Simulation summary

| compound | system | theory | distortion energy of the sheet [eV] |
|---|---|---|---|
| one K atom on free-standing pristine monolayer 1H-WS2 | at the transition state for passing through | r2SCAN+rVV10 | 9.01 |